Computed values

r2SCAN meta-GGA predicts that an O atom (bonded to 2 In, 1 Ga and 1 Zn at 1.93 to 2.34 Å) in a-InGaZnO₄ (no defects, quench #1) (remark: such values missed their lab check; a learned potential made the glass) has a NQCC C_Q for ¹⁷O of 4.84 MHz and a ηQ of 0.54. LAK on r2SCAN geometries gives an O atom (bonded to 1 In and 2 Ga; 2.82 Å from the defect) at an O vacancy holding one H (charge -1; as H on metal; the missing O was bonded to 2 In, 1 Ga and 1 Zn; nearest metals In at 1.5 Å, In at 1.8 Å, In at 2.6 Å, In at 2.8 Å and Ga at 3.4 Å) in amorphous oxide with a metal composition of In:Ga:Zn = 2:3:1 (remark: such values missed their lab check; a learned potential made the glass; metals trap two of the electrons, and in HSE06 such forms are almost never as stable as charge +1) a NQCC C_Q for ¹⁷O of 4.45 MHz.